When single-layer GeSe with the SnS-type structure (in a form with no polar shift, on the polar form's lattice) is calculated with DFT-PBEsol (remark: not checked against measurements), the relative energy (polar phase set to zero) is 31.29 meV per 4-atom cell. When single-layer SnSe with the SnS-type structure (at +2% strain along the zigzag axis with the other axis held, in a form with no polar shift, on the polar form's lattice) is calculated with DFT (LDA) (remark: not checked against measurements; the polar form is unstable), the relative energy (polar phase set to zero) is 0.11 meV per 4-atom cell. We ran DFT (r2SCAN) on monolayer SnS in the SnS-type structure (at +2% biaxial strain, in a form with the polar displacement turned along the zigzag axis, on the polar form's lattice) (remark: not checked against measurements) and found that its relative energy (polar phase set to zero) is 267.51 meV per 4-atom cell. We ran DFT-PBEsol on single-layer SnTe with the SnS-type structure (at -4% biaxial strain, in a form with no polar shift, on the polar form's lattice) (remark: not checked against measurements; it has no polar well) and found that its relative energy (polar phase set to zero) is 0.00 meV per 4-atom cell. We ran r²SCAN+rVV10 on single-layer GeS with the SnS-type structure (at -2% strain along the zigzag axis with the other axis held, in a form with the polar displacement turned along the zigzag axis, on the polar form's lattice) (remark: not checked against measurements; the gap closes away from the polar form, so it's sensitive to the k-mesh) and found that its relative energy (polar phase set to zero) is 886.96 meV per 4-atom cell.